Calculated properties

## zinc blende gallium monoarsenide, substitutional lanthanum impurity at the gallium site, neutral, La relaxed off-center
r²SCAN results
remark: rough, as an atom is too loosely held to be harmonic
k_stretch(La–As) for the 3 nearest As neighbouring La or its starting site: 7.5 eV/Å²
La–As bond-stretching force constant (4th closest As atom among the neighbours of La and of its original site): 2.2 eV/Å²